According to r2SCAN+rVV10, BaCaCl6Sn (P-31c) has a principal EFG component Vzz at the Ba site of 1.68 ×10²¹ V/m², an electric field gradient asymmetry η at the barium nucleus of 0.00, a Ba quadrupolar coupling constant CQ (absolute value) of 9.58 MHz, a highest ν_NQR(Ba) of 4.79 MHz, a principal EFG component Vzz at the Ca site of 0.25 ×10²¹ V/m² and an electric field gradient asymmetry η at the calcium nucleus of 0.00.